r2SCAN+U gives CrV(P2O7)2 (space group P1) a Λ50 (r2SCAN+U phonon BTE, 600 K) of 7.5 nm and a 4-phonon to total scattering rate ratio τ_4ph⁻¹/τ_tot⁻¹ for heat-carrying modes (phonon BTE, r2SCAN+U, 600 K) of 34.0 %.